Computed values

At the PBEsol level, scandium sesquioxide [R3m] shows a computed smallest direct gap of 3.607 eV. When Sc2O3 (Ia-3) is measured, the band gap is 6.0 eV (approximate).

According to HSE06@PBE, the (110) facet of zincblende Si₀.₅Ge₀.₅ [F4̄3m] (7.9 Å thick hydrogen-passivated film) has a computed smallest direct gap of 1.844 eV.